| Formula | System | Method | Remark | Isotropic ³¹P hyperfine coupling constant [MHz] | Axial hyperfine parameter b of phosphorus-31 (with A∥ = a + 2b) [MHz] |
|---|---|---|---|---|---|
| GaP | tellurium-silicon pair (TeP–SiGa), charge +1, spin 1/2, about C3v symmetry, nucleus: P with 4 Ga at 2.36 Å, 5.52 Å from the atom with the most spin, mean of 3 alike | r2SCAN on HSE06 geometries | this charge is never the stable one; the isotropic part lacks core polarization | 46.5 | 3.41 |